[r²SCAN] Ga₂GeAs (P-4m2): spin polarisation of the current, negative for the minority spin = 0.00 %, lowest plasma frequency of any direction = 3.01 eV, highest plasma frequency of any direction = 5.00 eV, resistivity times mean free path = 21.4 10⁻¹⁶ Ω m², resistivity times mean free path, along the best axis = 17.3 10⁻¹⁶ Ω m², resistivity times mean free path, along the worst axis = 40.9 10⁻¹⁶ Ω m²
[HSE06+D3] Cu4Ge2HI4Br (P-3m1): calculated band gap = 0.21 eV